## isolated neutral Al–Cr diatomic system, lowest-energy state found, with respect to the isolated atoms
scalar-relativistic ωB97M-V results
remark: not checked against measurements
interaction energy (0.45 Å apart): 893.4 eV
interaction energy (0.5 Å apart): 659.3 eV
interaction energy (0.6 Å apart): 388.3 eV
interaction energy (0.7 Å apart): 247.6 eV
interaction energy (0.8 Å apart): 162.0 eV
interaction energy (0.9 Å apart): 103.8 eV

## an isolated pair of neutral B and Zr atoms, lowest electronic state found, relative to the separate atoms
scalar-relativistic r²SCAN results
remark: not checked against measurements
interaction energy (0.125 Å apart): 9355.2 eV
interaction energy (0.15 Å apart): 6753.0 eV
interaction energy (0.2 Å apart): 3930.2 eV
interaction energy (0.25 Å apart): 2550.2 eV
interaction energy (0.3 Å apart): 1736.4 eV
interaction energy (0.35 Å apart): 1200.8 eV

## isolated neutral Br–Hf diatomic system, lowest-energy state found, with respect to the isolated atoms
scalar-relativistic LDA results
remark: not checked against measurements; lacks spin-orbit coupling, which matters here
interaction energy (1.8 Å apart): 1.210 eV
interaction energy (2 Å apart): -3.172 eV
interaction energy (2.2 Å apart): -4.811 eV

## isolated neutral C–As diatomic system, lowest-energy state found, with respect to the isolated atoms
scalar-relativistic PBE0 results
remark: not checked against measurements
interaction energy (0.125 Å apart): 9439.6 eV
interaction energy (0.15 Å apart): 6802.5 eV
interaction energy (0.2 Å apart): 3868.4 eV
interaction energy (0.25 Å apart): 2430.2 eV
interaction energy (0.3 Å apart): 1649.3 eV
interaction energy (0.35 Å apart): 1160.3 eV

## isolated neutral Be–Au diatomic system, lowest-energy state found, with respect to the isolated atoms
scalar-relativistic LDA results
remark: not checked against measurements
interaction energy (1.6 Å apart): -1.164 eV
interaction energy (1.8 Å apart): -2.778 eV

## isolated neutral H–B diatomic system, lowest-energy state found, with respect to the isolated atoms
scalar-relativistic CCSD(T) results
remark: not checked against measurements
interaction energy (0.25 Å apart): 112.4 eV
interaction energy (0.3 Å apart): 80.48 eV
interaction energy (0.35 Å apart): 58.57 eV
interaction energy (0.4 Å apart): 42.82 eV
interaction energy (0.45 Å apart): 31.22 eV
interaction energy (0.5 Å apart): 22.56 eV

## an isolated pair of neutral Al and Cd atoms, lowest electronic state found, relative to the separate atoms
scalar-relativistic r²SCAN results
remark: not checked against measurements
interaction energy (1.1 Å apart): 66.65 eV
interaction energy (1.2 Å apart): 43.35 eV
interaction energy (1.3 Å apart): 28.87 eV
interaction energy (1.4 Å apart): 19.62 eV
interaction energy (1.5 Å apart): 13.52 eV
interaction energy (1.6 Å apart): 9.342 eV

## isolated neutral Cl–Tc diatomic system, lowest-energy state found, with respect to the isolated atoms
scalar-relativistic ωB97M-V results
remark: not checked against measurements
interaction energy (0.6 Å apart): 768.4 eV
interaction energy (0.7 Å apart): 468.9 eV
interaction energy (0.8 Å apart): 291.7 eV
interaction energy (0.9 Å apart): 178.4 eV
interaction energy (1 Å apart): 109.7 eV
interaction energy (1.1 Å apart): 69.18 eV

## isolated neutral C–S diatomic system, lowest-energy state found, with respect to the isolated atoms
scalar-relativistic Hartree-Fock results
remark: not checked against measurements; the basis may hold a barely bound electron too tightly
interaction energy (0.15 Å apart): 3820.9 eV

## isolated neutral H–Ne diatomic system, lowest-energy state found, with respect to the isolated atoms
scalar-relativistic PBE0 results
remark: not checked against measurements
interaction energy (0.05 Å apart): 2137.5 eV
interaction energy (0.07 Å apart): 1381.3 eV
interaction energy (0.1 Å apart): 842.8 eV
interaction energy (0.125 Å apart): 603.8 eV
interaction energy (0.15 Å apart): 450.2 eV
interaction energy (0.2 Å apart): 268.0 eV

## an isolated pair of neutral N and P atoms, lowest electronic state found, relative to the separate atoms
scalar-relativistic MP2 results
remark: not checked against measurements
interaction energy (0.35 Å apart): 752.6 eV
interaction energy (0.4 Å apart): 532.3 eV
interaction energy (0.45 Å apart): 387.0 eV
interaction energy (0.5 Å apart): 289.0 eV
interaction energy (0.6 Å apart): 173.4 eV
interaction energy (0.7 Å apart): 111.2 eV

## isolated neutral Ca–Y diatomic system, lowest-energy state found, with respect to the isolated atoms
scalar-relativistic LDA results
remark: not checked against measurements
interaction energy (2 Å apart): 2.334 eV
interaction energy (2.2 Å apart): 0.859 eV
interaction energy (2.4 Å apart): 0.107 eV
interaction energy (2.6 Å apart): -0.353 eV
interaction energy (2.8 Å apart): -0.636 eV